Calculated properties

optB88-vdW//rev-vdW-DF2 gives Si3H8 adsorbate on the Si-terminated (011) surface of IrSi (axis setting b < a < c) precovered with 5.1 F atoms per nm² (1.57 nm² cell) (remark: the same calculation in rev-vdW-DF2 missed its lab check on clean surfaces; an adsorbed state may be short-lived; it may split as it lands) an adsorption energy E_ads (negative = bound) of -1.03 eV.
optB88-vdW//rev-vdW-DF2 predicts that SiH2I2 adsorbed on Si-terminated Mo3Si(110) precovered with 5.9 I per nm² (1.35 nm² cell) (remark: the same calculation in rev-vdW-DF2 missed its lab check on clean surfaces) has an adsorption energy E_ads (negative = bound) of -0.52 eV.
r²SCAN+rVV10//rev-vdW-DF2 gives CH3 adsorbed on Si-terminated tetragonal MoSi2(112) precovered with 16.9 Si per nm² (1.24 nm² cell) (remark: the same calculation in rev-vdW-DF2 missed its lab check on clean surfaces; the surface itself rearranges; the layer rearranges into a lower form than its reference; the layer has a lower arrangement that the search missed) an adsorption energy E_ads (negative = bound) of -2.96 eV.
rev-vdW-DF2 gives adsorbed AlH(CH3)2 on IrAl(110) (mixed Al/Ir termination, 15.6 Ir/nm² preadsorbed) (1.02 nm² cell) (remark: this method missed its lab check on clean surfaces; a bond is so stretched that an adsorbate may be little more than its pieces; a pose with a barely broken bond is lower; an adsorbed state may be short-lived; it may split as it lands) an adsorption energy E_ads (negative = bound) of -3.34 eV.
optB88-vdW//rev-vdW-DF2 predicts that SiH2I2 adsorbed on Ni/Si-terminated NiSi(111) precovered with 1.7 CH2CHCH2 per nm² (1.16 nm² cell) (remark: the same calculation in rev-vdW-DF2 missed its lab check on clean surfaces; an adsorbed state may be short-lived; it may split as it lands) has an adsorption energy E_ads (negative = bound) of -0.74 eV.
RPBE-D3//r²SCAN+rVV10 gives acetic acid adsorbed on hydroxylated MgO(111), with 13.1 bridging OH per nm² (coverage 1.09 per nm², intact) (remark: not checked against measurements) an adsorption energy (negative if bound) of -0.90 eV.
rev-vdW-DF2 predicts that Si2H6 adsorbed on Ru/Si-terminated CsCl-type RuSi(110) precovered with 2.1 tmm per nm² (0.97 nm² cell, tmm: trimethylenemethane) (remark: this method missed its lab check on clean surfaces; an adsorbate has partly split; it may split as it lands) has an adsorption energy E_ads (negative = bound) of -2.66 eV and an adsorption energy difference from the bare surface (positive if weaker) of 0.18 eV.
rev-vdW-DF2 predicts that RhCl(CO)2(ads) on CH3-precovered Rh(211) with a CH3 areal density of 7.5 × 10^14 cm⁻² (1.07 nm² cell) (remark: this method missed its lab check on clean surfaces; the layer rearranges into a higher form than its reference, and a lower one may exist) has an adsorption energy E_ads (negative = bound) of -1.98 eV.
optB88-vdW//rev-vdW-DF2 predicts that Al(CH3CH(CH2)CH3)3 adsorbed on Al/Sc-terminated Al3Sc(111) precovered with 2.0 Me-amd per nm² (2.03 nm² cell, Me-amd: N,N'-dimethylacetamidinate) (remark: the same calculation in rev-vdW-DF2 missed its lab check on clean surfaces) has an adsorption energy E_ads (negative = bound) of -1.04 eV and an adsorption energy difference from the bare surface (positive if weaker) of 0.64 eV.
r²SCAN+rVV10//rev-vdW-DF2 predicts that CH3CH(CH3)CH3 on the Al-terminated (100) surface of NiAl (remark: the same calculation in rev-vdW-DF2 missed its lab check) has an adsorption energy E_ads (negative = bound) of -0.38 eV and a formation energy w.r.t. CH4(g) + H2(g) of 1.77 eV.
r²SCAN+rVV10//rev-vdW-DF2 predicts that Mo(N(CH3)2)4 adsorbed on Mo(321) precovered with 10.8 NH per nm² (1.67 nm² cell) (remark: the same calculation in rev-vdW-DF2 missed its lab check on clean surfaces) has an adsorption energy E_ads (negative = bound) of -0.84 eV.
ωB97M-V//r²SCAN+rVV10 gives CO on the bare Si(111) (2×2) adatom–rest-atom surface (coverage 0.65 per nm², intact) (remark: the same calculation in r2SCAN+rVV10 missed its lab check; at best metastable, as a reacted form is lower in r2SCAN+rVV10) an adsorption energy (negative if bound) of 0.09 eV.
r²SCAN+rVV10//rev-vdW-DF2 gives the CH2CHCCH adsorbate on the Si/Ti-terminated Ti5Si3(0001) facet (remark: the same calculation in rev-vdW-DF2 missed its lab check; run without spin, with rev-vdW-DF2's change with spin added; the program warned about an electronic state) an adsorption energy E_ads (negative = bound) of -4.95 eV and a formation energy w.r.t. CH4(g) + H2(g) of 2.68 eV.
RPBE//rev-vdW-DF2 predicts that Co(CH2CHCH2)(CO)3 adsorbed on Si-terminated CoSi2(111) precovered with 6.1 Co per nm² (1.49 nm² cell) (remark: the same calculation in rev-vdW-DF2 missed its lab check on clean surfaces; a bond is so stretched that an adsorbate may be little more than its pieces) has an adsorption energy E_ads (negative = bound) of -1.05 eV.
r²SCAN+rVV10//rev-vdW-DF2 predicts that atomic Cl adsorbed on Ru(0001) precovered with 9.8 O per nm² (1.02 nm² cell) (remark: the same calculation in rev-vdW-DF2 missed its lab check on clean surfaces) has an adsorption energy E_ads (negative = bound) of -3.44 eV and an adsorption energy difference from the bare surface (positive if weaker) of 0.76 eV.
rev-vdW-DF2 gives AlI3/Al3Ta(110) (Al termination, CH3O precoverage 8.6 nm⁻²) (1.4 nm² cell) (remark: this method missed its lab check on clean surfaces; an adsorbed state may be short-lived; the layer has a lower arrangement that the search missed) an adsorption energy E_ads (negative = bound) of -0.59 eV.